Simulation summary

| formula | space group | system | measured | theory | remark | magnetic moment [Bohr magnetons per atom] |
|---|---|---|---|---|---|---|
| orthorhombic CdNiO2 | Pmmm | - | - | DFT-PBE | - | 0.0 |
| calcite-type iron borate | R-3c | spins antiparallel between neighbouring (0001) planes | - | DFT (LDA) | - | 0.0 |
| CuRh2O4 | Fd-3m | - | - | AM05 | - | 0.1 |
| orthorhombic NaFeHf2O6 | Amm2 | - | - | WC | not the ground state | 0.5 |
| monoclinic CoZn3O4 | Pm | - | - | DFT (LDA) | - | 0.0 |
| rhombohedral LiMnS2 | R-3m | biaxial ε_∥ = -2.25%, (10-10) plane | - | DFT-r2SCAN | not the ground state | 1.0 |
| LuMo2Fe10 | Immm | - | LuMo2Fe10 (ThMn12 type, I4/mmm): saturation moment per atom = 0.815 μB (4.2 K) | DFT-PBE | - | 1.4 |
| β-titanium tribromide | - | - | - | DFT (LDA) | - | 0.0 |